| Compound | Symmetry | System | Functional | Remark | Result |
|---|---|---|---|---|---|
| ordered Nb2In0.5Ga0.5B | P-6m2, No. 187 | neutral point defect V_B, 32-atom cell, from the pure elements | PET-OMat-S (machine-learned potential) | - | formation energy E_f 2.8 eV |
| ordered Hf0.5Zr0.5S0.5Se1.5 | P2/m, No. 10 | point defect P_Se (site 2 of 3), 1 in 12 | HSE06+D3(BJ) | - | theoretical width of the largest electronic gap close to EF 0.646 eV; theoretical energy gap between occupied and unoccupied states 0.000 eV |
| Cs2PoI6 | Fm-3m, No. 225 | - | BLYP+D3(BJ) | - | theoretical band gap Eg 1.0 eV |
| Ba3MoWO9 | R3c | - | GAM | doubtful: it includes the strain energy of another functional's geometry | mixing energy relative to Ba3W2O9 and Ba3Mo2O9 in the R-3c structure -1.381 meV/atom |
| CaAu2Al | R-3m, No. 166 | (11-20) surface plane, 6.7 Å film | r²SCAN | - | E_vac − EF 3.1 eV |
| Ag2AlTe3 | Cc | neutral Ag-on-Al antisite, 36-atom cell, from the pure elements | GGA-PBEsol | - | formation energy E_f 1.7 eV |
| ordered In0.25Ga0.75As0.25Sb0.75 | R3m, No. 160 | - | r2SCAN+D3(BJ)-ATM | - | density of states within about 0.2 eV of the Fermi energy 0.041 states/eV per atom |
| SrAlGaS4 | I222 | - | r²SCAN | - | theoretical band gap Eg 3.8 eV |
| La3Cu4P4O2 | I4/mmm | (101) surface, 7.9 Å film | GGA-PBEsol | - | E_surf 1.1 J/m² |
| In8As3Sb5 | Cm | - | PET-MAD-S 1.6+D3(BJ) (machine-learned potential) | - | E_f -0.2 eV atom⁻¹ |
| NaGeP | P63mc | - | GGA-PBEsol | - | cell volume per atom 21 Å3/atom |
| Rb2ScInCl6 | R-3, No. 148 | neutral point defect Cl_i, 30-atom cell | GGA-PBEsol | - | total magnetization of the cell 1 μ_B; maximum site-projected spin moment 0.276 μ_B |